DFT results

formula, space group, system, theory, remark, result
monoclinic (P21/c) Hf0.5Zr0.5O2 with Lu on 12.5% of the cation sites and Nb on 12.5% of the cation sites, -, "stress-free, one quasi-random Hf12Zr12Lu4Nb4O64 cell", GGA-PBEsol, not checked against measurements, mean electronic dielectric constant 5.30
gaseous Y(SH)3, -, name: tris(sulfanyl)yttrium, ωB97M-V//ωB97X-D3(BJ), -, "ΔE_relax (cation, neutral geometry → cation geometry) -1.05 eV; anion relaxation energy (E_relaxed − E_neutral geometry) -0.20 eV"
wurtzite ZnO, P63mc, averaged over directions, PBEsol (partly with r²SCAN force constants) + Boltzmann transport (3- and 4-phonon and isotope scattering), not checked against measurements, lattice contribution to thermal conductivity at 300 K including boundary scattering with Lb = 20 nm 10.3 W/m-K; lattice contribution to thermal conductivity at 300 K including boundary scattering with Lb = 100 nm 20.8 W/m-K; lattice contribution to thermal conductivity at 300 K including boundary scattering with Lb = 1000 nm 34.8 W/m-K
protolytic elimination of HBr from NbBr5 + HI to form NbBr4I in the gas phase, -, -, ωB97X-D3(BJ), -, reacting Nb-Br bond length in reactant 1 2.45 angstrom; Mayer bond order of the reacting Nb-Br bond in the first reactant 1.16; atomic charge of Nb in the first reactant from Hirshfeld population analysis 0.61 e; length of the reacting H–I bond in the second reactant 1.61 angstrom; Mayer bond order of the reacting H-I bond in the second reactant 0.99
amorphous HfF4, -, "reaction Hf* + 4 F* + 3 HCOOH(g) → Hf vacancy + HfF(HCOO)3(g) + 3 HF(g) at a top Hf atom (originally bonded to 6 F), 1.39 nm² cell", RPBE//r²SCAN+rVV10, r2SCAN+rVV10 missed its lab check on which materials etch; one site of one small amorphous model, "overall reaction energy, normalised to the number of atoms removed 1.90 eV"
"surface of dried amorphous SiO2, with exposed Si atoms under strain and 1.4 free OH per square nanometre", -, "Si atom (in C6H16NSi; bonded to 2 H and N, and to O of the surface) of reacted SiH3(NiPr2) (split into C6H16NSi (on O) and H (on Si)), coverage 0.69 per nm²", r²SCAN ΔSCF on r²SCAN+rVV10 geometries, "its lab check passed, but had no case like this; one small patch, and a learned potential made the glass; the surface is metastable, as it has a lower form; other products may be lower", "EB(Si 2p3/2) (adsorbate-free surface E_vac = 0, calibrated to one experimental line) 106.85 eV; Si 2p3/2 chemical shift referenced to the substrate's own Si 2p3/2 line -1.96 eV; Si 2p3/2 CLS in the initial-state approximation, relative to the substrate peak -1.61 eV; relaxation contribution to the Si 2p3/2 chemical shift with respect to the substrate peak -0.35 eV"
isolated neutral N–Ca atom pair, -, "lowest electronic state found, classical scattering by the repulsive part of the potential, by centre-of-mass energy", scalar-relativistic LDA, not checked against measurements; the basis may hold a barely bound electron too tightly, transport cross section at 300 eV 1.16 Å²; transport cross section at 1000 eV 0.508 Å²; transport cross section at 3000 eV 0.201 Å²
"OH/H-terminated Si(100)-(2×1) (one of each per dimer, all OH on the same side of the dimer row)", -, "band of the O-H stretch of OH bonded to Si (3 modes per cell) at the reacting site before the step O-H* + HfCl4 → O-HfCl3* + HCl, 1.2 nm² cell", rev-vdW-DF2, -, average length of the stretching bonds 0.974 angstrom
3C-SiC, F-43m, "Pt on C's site, charge +1, 1 unpaired electron, no free-carrier scattering, 1e20 defects/cm³", r²SCAN + T-matrix and Boltzmann transport, this method missed its lab check on dopants that give free carriers; the defect's scattering is probably a little low; leaves out scattering by the defect's spin or reorientation, average inverse relaxation time for phonon-defect scattering at 2 THz (force-constant change ΔK only) 0.12 ns⁻¹; average inverse relaxation time for phonon-defect scattering at 3 THz (force-constant change ΔK only) 0.73 ns⁻¹; average inverse relaxation time for phonon-defect scattering at 4 THz (force-constant change ΔK only) 3.3 ns⁻¹; average inverse relaxation time for phonon-defect scattering at 6 THz (force-constant change ΔK only) 110 ns⁻¹; average inverse relaxation time for phonon-defect scattering at 8 THz (force-constant change ΔK only) 140 ns⁻¹; average inverse relaxation time for phonon-defect scattering at 12 THz (force-constant change ΔK only) 95 ns⁻¹
"AlN (wurtzite), Y content 25% of cation sites", -, "stress-free, one quasi-random Al36Y12N48 cell, uniform polarization reversal through the layered hexagonal structure", HSE06 on r²SCAN+rVV10 geometries, -, computed VBM–CBM gap (at the transition state) 2.8 eV
"aqueous cleavage of the Si-H bond of Si(OH)-H on an edge of a ten-atom cage cut from silicon and capped with H, as on a (100) face (a cluster model of silicon) by water", -, "3 further explicit waters, in pure water, associative path", ωB97M-V/C-PCM//B3LYP-D4, "this method missed its lab check; in ωB97M-V/SMD it lies below a neighboring minimum, so is no barrier from that side", Gibbs free energy of the first transition state (Si-O bond formation and 2 H transfers) relative to the separated reactants at 25 °C 91.5 kJ/mol
anatase-phase TiO2 with 1 Be substituted for Ti and 1 O atom removed in a cell of 16 formula units, -, "lowest arrangement found, stress-free, space group P1, the ideal anatase cell's axes a ≤ b", DFT-LDA, "not checked against measurements; the cell is polar, so this may be a frozen ferroelectric's response; includes local shifts around the defects", ionic polarization calculated from formal charges 6.0 μC/cm²
"La2O3(0001) (hexagonal, hydroxylated, 10.0 OH/nm²)", -, "reaction aniline → NHPh* + H* (by N-H scission), 1.20 nm² cell, gas at 10 Pa", transition-state theory on HSE06-D3(BJ)//r²SCAN+rVV10, "r2SCAN+rVV10 missed its lab check on sticking probabilities; includes a rearrangement of the surface; the slab has a lower form; the surface has many forms, and lower ones may exist; with estimated vibrations", "log10 of the surface reaction rate constant relative to the adsorbed state, k in s⁻¹, T = 250 °C 10.2"
amorphous InGaZnO4, -, "24 In atoms, defect-free, quenched sample 2", r²SCAN with semicore states, "such values missed their lab check, which had only other elements; a learned potential made the glass", mean absolute ¹¹⁵In NQCC (C_Q) over all In nuclei 209 MHz; average magnitude of C_Q(¹¹⁵In) for the 12 In atoms bonded to 5 O 244 MHz; average magnitude of C_Q(¹¹⁵In) for the 12 In atoms bonded to 6 O 174 MHz
cubic NiAl, "Pm-3m, #221", "[001] step on the (110) surface, unreconstructed, one layer high, from the vicinal (210) surface with terraces 6.1 Å wide, lowest-energy edge termination in PBEsol at midway chemical potentials, whose least coordinated atom is Al with 8 neighbours, with 0.5 more Al atoms per period than the crystal and its terraces would have, for the Ni atom with 10 neighbours within 2.98 Å", GGA-PBEsol, -, "displacement u⊥ from the bulk lattice site (normal to the vicinal plane, positive outwards) -0.14 angstrom; average change from bulk in the lengths of bonds to neighboring atoms -2.4 %; mean energy of the filled d states (EF set to zero) -2.12 eV"
aqueous-phase conversion of [SeO3(OH)]⁻ to [SeO4]²⁻ with release of H⁺, -, -, DLPNO-CCSD(T)/CBS//B3LYP-D4 plus ωB97M-V/SMD solvation with no outer waters and a literature proton hydration energy, the same calculation in ωB97M-V/SMD missed its lab check; the method's mean absolute error on like measurements is 4.4 log units, acid dissociation constant (pKa) at 25 °C 6.4
MgO, -, "bismuth at the magnesium position, with the pure elements as reservoirs", HSE, not checked against measurements, "E_f(q = -1, EF = E_VBM) 16.15 eV"
Σ7 (21-30)[0001] symmetric tilt grain boundary in hcp Os, -, -, r²SCAN + Landauer transport, this method missed its lab check; may not be converged, "resistance-area product 1.50 fΩ m²; mean electron reflection probability 63.7 %; area-normalised Landauer conductance, G/A 0.4237 ×10¹⁵ S/m²"
amorphous 1:3:6 indium-gallium-zinc oxide, -, "Zn atom (bonded to 4 O at 1.92 to 1.99 Å), defect-free, quenched sample 1", HSE06 on r²SCAN geometries, such values missed their lab check; a learned potential made the glass, QCC C_Q for Zn-67 25.5 MHz
"amorphous Si3N4 with NH2 and NH surface densities of 4.3 and 4.3 nm⁻², respectively", -, "N atom (bonded to 2 H and N; donating an H bond to N) of intact adsorbed N2H4, coverage 0.86 per nm²", HSE06 ΔSCF on r²SCAN+rVV10 geometries, "not checked against measurements; one small patch, and a learned potential made the glass; the surface is metastable, as it has a lower form", chemical shift ΔEb of the nitrogen 1s binding energy relative to nitrogen bonded to 2 hydrogen atoms and to nitrogen in N2H4 vapour -1.44 eV
"hydroxylated m-ZrO2(-111), bridging OH coverage 4.5 nm⁻²", -, "reaction O-H* + Ru(EtCp)2 → O-Ru(EtCp)* + EtCpH (Ru(EtCp)2 = bis(ethylcyclopentadienyl)ruthenium) at a full inhibitor layer of butylphosphonic acid (bound by BuPO3H2 + OH* → PC4H10O3* + H2O; 4.5 per nm²), less one molecule per cell,, 1.33 nm² cell, gas at 10 Pa", transition-state theory on rev-vdW-DF2//r²SCAN+rVV10, "not checked against measurements; from a constrained structure, not a true saddle; the reference layer relaxed to a lower form; with estimated vibrations", "log10 of the surface reaction rate constant relative to the adsorbed state, k in s⁻¹, T = 250 °C -40.3"
amorphous 1:2:1 indium-gallium-zinc oxide, -, "O atom (bonded to 1 In and 2 Zn; to 1 In, 1 Ga and 2 Zn without the defect; 2.49 Å from the defect) at an O vacancy holding two H (charge +2; as one H on metal and a hydroxyl; the missing O was bonded to 2 In, 1 Ga and 1 Zn; nearest metals Zn at 2.0 Å, Ga at 2.1 Å, In at 2.5 Å, In at 2.9 Å and Ga at 3.2 Å)", HSE06 on r²SCAN geometries, such values missed their lab check; a learned potential made the glass, ¹⁷O quadrupolar coupling constant C_Q 5.15 MHz
[Ti(C2H3O2)(OH)3(H2O)](aq) + H2O ⇌ [TiO(C2H3O2)(OH)2(H2O)2]⁻(aq) + H⁺(aq), -, "ligand, in any protonation state: acetate", r²SCAN-D4/SMD//B3LYP-D4 with 12 explicit outer waters, the same calculation in ωB97M-V/SMD missed its lab check; the method's mean absolute error on like measurements is 2.6 log units, acid dissociation constant (pKa) at 25 °C 6.4
bixbyite In2O3, Ia-3, "vacancy of O, charge 0, atom: O with 4 In at 2.12 to 2.25 Å, 2.7 Å from the defect", HSE06 ΔSCF on r²SCAN geometries, such values missed their lab check; this charge is never the stable one in HSE06, O 1s core-level shift relative to the perfect crystal 0.01 eV